First-principles data

Task: estimate the r2SCAN+rVV10 with HSE06 band edges result for X1 oxyorthosilicate-structured La₂SiO₅ (100) covered by Zn (0001).
Answer: electron injection barrier 2.63 eV

Task: estimate the r2SCAN with HSE06 band edges result for a ScSe contact on AlGaN₂ (0001̄) (remark: this method failed its lab check).
Answer: electron injection barrier 1.51 eV and hole injection barrier 2.67 eV